| Formula | Space group | Theory | Remark | top zone-centre optical mode [cm⁻¹] |
|---|---|---|---|---|
| monoclinic CaBi₂RuO₆ | C2, #5 | r2SCAN | without LO-TO splitting | 641 |
| tetragonal CaAgSeF | P4/nmm, #129 | r2SCAN | without LO-TO splitting | 310 |
| trigonal Mg₅Te₄Se | P3m1, #156 | r2SCAN+rVV10 | without LO-TO splitting | 317 |
| orthorhombic perovskite TbRhO₃ | - | r2SCAN | without LO-TO splitting | 623 |